First-principles data

r2SCAN with HSE06 band edges + a polaron self-interaction correction predicts that the Na_Be defect in wurtzite BeO (P63mc) (remark: the host's gap may be too narrow; this method missed its lab check) has a transition level above valence band (0/-1) of 2.21 eV and a transition level below conduction band (0/-1) of 7.35 eV.
r²SCAN predicts that a nearest-neighbor S_O–Y_Hf pair in baddeleyite-type HfO2 (in its lowest form at each charge) (remark: not checked against measurements) has a transition level above valence band (+1/-1) of 1.46 eV, a pressure coefficient of the transition level's height above the valence band (+1/-1) of -25 meV/GPa and a pressure coefficient of the transition level's depth below the conduction band (+1/-1) of 30 meV/GPa.
HSE predicts that a-In-Ga-O (In:Ga = 1:5) containing an O_i defect (at a site where it rests at charge 0 as a peroxide ion, with O bonded to Ga at 2.00 Å, Ga at 2.09 Å, and O bonded to Ga at 1.87 Å, Ga at 1.99 Å) (remark: a learned potential made the glass; not checked against measurements, and a related check on crystals missed; one site in one model; includes a lasting rearrangement of the glass) has a transition level above valence band (0/-2) of 1.84 eV.
HSE gives the I_C defect in C (Fd-3m) (remark: the host's gap may be too narrow; not converged with the cell's size) a transition level above valence band (+3/+2) of 0.81 eV, a transition level below conduction band (+3/+2) of 4.49 eV, a transition level above valence band (+2/+1) of 1.92 eV and a transition level below conduction band (+2/+1) of 3.38 eV.
r2SCAN+rVV10 on r2SCAN geometries predicts that rhodium interstitial in amorphous Hf2Si2O5N2 (mean over cells' lowest sites) (remark: not checked against measurements; a learned potential made the glass; charge or spin leaves the guest in some cells) has a transition level above valence band (+3/+2) of 0.85 eV.
r2SCAN with HSE06 band edges gives Ir on B's site in Al7BN8 (Cm) (an ordered alloy) (remark: spin-orbit coupling matters here, and is left out; less sure for a partly filled d or f shell; the host's gap may be too narrow) a transition level above valence band (+2/+1) of 1.35 eV, a transition level below conduction band (+2/+1) of 3.74 eV, a transition level above valence band (+1/0) of 1.99 eV, a transition level below conduction band (+1/0) of 3.10 eV, a transition level above valence band (0/-1) of 3.13 eV and a transition level below conduction band (0/-1) of 1.96 eV.
r²SCAN predicts that a nearest-neighbor Ta_Hf–H_i pair in ordered Hf0.5Zr0.5O2 (Pc) (net spin 1 μB at charge -1 and 0 μB at charge -2, in a metastable form at charge -1) (remark: this method missed its lab check) has a transition level above valence band (-1/-2) of 3.89 eV and a transition level below conduction band (-1/-2) of 0.57 eV.
DD-r2SCAN gives a nearest-neighbor In_Si–In_Si pair in Si (net spin 0 μB at charge 0 and 1 μB at charge -1) a transition level above valence band (0/-1) of 0.74 eV and a transition level below conduction band (0/-1) of 0.41 eV.
HSE gives the Tc_Ti defect in rutile TiO2 (P42/mnm) (net spin 2 μB at charge +1 and 3 μB at charge 0) (remark: depends on the cell's size) a transition level above valence band (+1/0) of 1.45 eV and a transition level below conduction band (+1/0) of 1.97 eV.
HSE gives the Nb_Zr defect in ZrSiO4 (I41/amd) (remark: less sure for a partly filled d or f shell; the host's gap may be too narrow; this method missed its lab check) a transition level above valence band (+1/0) of 3.76 eV and a transition level below conduction band (+1/0) of 2.70 eV.
HSE predicts that an adatom of Zn on free-standing monolayer 2H-MoS2 (remark: such values missed their lab check) has a transition level above valence band (+1/0) of 0.36 eV, a transition level below conduction band (+1/0) of 1.87 eV and a transition level relative to the vacuum level (+1/0) of -6.02 eV.
r2SCAN with HSE06 band edges gives F on Se's site in Zn4SeS3 (P-43m) (an ordered alloy) (remark: the host's gap may be too narrow; this method missed its lab check) a transition level above valence band (+1/-1) of 2.33 eV and a transition level below conduction band (+1/-1) of 0.70 eV.